Task: estimate the r2SCAN result for orthorhombic perovskite BiInO3 (space group #33) (remark: with spin-orbit coupling).
Answer: decomposition energy ΔE_d (compound minus competing phases) 33 meV atom⁻¹

Q: What does DD-RSH-CAM give for AlN (space group Pbam)?
A: The computed DD-RSH-CAM direct–fundamental gap difference E_g,dir − E_g is 0.00 eV.